First-principles data

When a (110) thin film of Ni$_2$PdZn$_3$ (~8 Å thick, outermost Ni replaced by Cu) is calculated with PBEsol (remark: doubtful), the N(E) within ~0.2 eV of E$_F$ is 0.405 states/eV per atom.
We ran HSE03 on the (11$\bar{2}$0) surface of AlPdSr$_2$ (R3m, rhombohedral) (film 17.4 angstroms in thickness) and found that its N(E) within ~0.2 eV of E$_F$ is 0.681 states/eV per atom.